Mo2SSe3 (P21/m), sheet, 2 layers | optB86b-vdW | calculated band gap 1.14 eV
(110)-oriented Li₄NH surface (I4₁/a), 3.4 Å thick layer | r2SCAN meta-GGA | ionization energy 2.74 eV
PtCuAl₂ intermetallic (P4mm), Au substituting for Pt (AuPt), sublattice concentration 1/8 | BLYP (remark: doubtful: it includes the strain energy of another functional's geometry) | substitution energy 1.07 eV
ordered Pt₅TlAs₀.₅P₀.₅ (Pmmm) | PET-OMat-S (machine-learned potential) | formation energy -0.19 eV per atom
NbSi₃C₄ (P3m1), N substituting for C (NC) (site 2 of 4), sublattice concentration 1/16 | GGA-PBE | substitution energy -1.47 eV
ordered Ge₁.₅Si₁.₅N₄ (R3̄m), Sb substituting for Si (SbSi), sublattice concentration 1/6 | WC | calculated widest gap near the Fermi level 2.169 eV | calculated gap between filled and empty levels 0.000 eV
ordered PtS₀.₅Se₁.₅ (Pm), nanosheet, 1-layer | r²SCAN+D3(BJ) (remark: doubtful) | electron affinity 4.59 eV
LuIn₃ intermetallic (Pm3̄m), (111) facet, 10.4 Å thick layer | DFT-LDA (remark: doubtful) | density of states within about 0.2 eV of the Fermi level 0.501 states/eV per atom